First-principles data

Ta3VN4 (space group P-6m2)
functional: HSE
calculated bandgap energy: 0.0 eV

Mg2TaPt3(101) (space group P4/mmm), thickness t = 11.1 Å
functional: HISS
remark: doubtful: it includes the strain energy of another functional's geometry
specific surface energy: 2.0 J/m2

CoNiCu (space group P4mm), (110) surface, 5.2 Å film
functional: MACE-MPA-0 (machine-learned potential)
specific surface energy: 2.0 J/m2

ferroelectric lithium niobate (space group R3c), bismuth-for-lithium substitution, 1/8 substitution
functional: r²SCAN
remark: doubtful
energy of substitution: 6.0 eV